Compound; Case; Method; net Bader charge on the reacting Sr atom at the saddle point [e]; net Bader charge on the reacting O atom at the saddle point [e]; net Bader charge on the reacting C atom at the saddle point [e]; net Bader charge on the reacting F atom at the saddle point [e]
bare tetragonal SrTiO3(001), SrO-ended; etch step CH2F2(g) → CH2F (on 1 O and 1 Sr) + F (on 2 Sr) (CH2F2 breaking its C-F bond), 1.21 nm² cell; r2SCAN+rVV10; 1.63; -1.23; 0.87; -0.64